Simulation summary

LDA gives InNiSc₂ (space group #123) a volume of 17.6 Å³/atom.
HSE06 gives Al₂Ga₃In₃N₈ (space group #160) a calculated band gap of 1.44 eV.